an optimally tuned hybrid (PBE-based) run on ScInSe2 (R-3m) finished: tuned SR EXX fraction = 27.2 %, ⟨r²⟩ − ⟨r⟩² of the Wannier function used for tuning = 2.86 Å²
an optimally tuned hybrid (PBE-based) run on TiSnGe2Se6 (R3) finished: tuned SR EXX fraction = 23.0 %, ⟨r²⟩ − ⟨r⟩² of the Wannier function used for tuning = 4.31 Å²
an optimally tuned hybrid (PBE-based) run on Li16BeCl18 (lithium beryllium chloride) (C222) finished: tuned SR EXX fraction = 50.8 %, ⟨r²⟩ − ⟨r⟩² of the Wannier function used for tuning = 1.29 Å²
an optimally tuned hybrid (PBE-based) run on PbAl2O4 (P21) finished: tuned SR EXX fraction = 33.5 %, ⟨r²⟩ − ⟨r⟩² of the Wannier function used for tuning = 1.04 Å²
an optimally tuned hybrid (PBE-based) run on YCu2ScO4 (yttrium copper scandium oxide) (R-3m) finished: tuned SR EXX fraction = 29.6 %, ⟨r²⟩ − ⟨r⟩² of the Wannier function used for tuning = 0.86 Å²
an optimally tuned hybrid (PBE-based) run on KNaNbOF5 (Pna21) finished: tuned SR EXX fraction = 31.1 %, ⟨r²⟩ − ⟨r⟩² of the Wannier function used for tuning = 1.08 Å²
an optimally tuned hybrid (PBE-based) run on ZnIn3AsSe4 (P1) finished: tuned SR EXX fraction = 30.4 %, ⟨r²⟩ − ⟨r⟩² of the Wannier function used for tuning = 2.65 Å²
an optimally tuned hybrid (PBE-based) run on zirconium molybdate (ZrMo2O8) (C2/m) finished: tuned SR EXX fraction = 21.8 %, ⟨r²⟩ − ⟨r⟩² of the Wannier function used for tuning = 1.10 Å²